DFT results

At the DFT-HSE06 level, the Mg4PdAl(1 0 0) surface in I422, #97 (film thickness 10.1 Å) shows a workfunction of 3.57 eV.

According to DFT-HSE06, Ag2ZrCl6 in R-3, #148 has a theoretical minimum vertical band gap of 4.240 eV.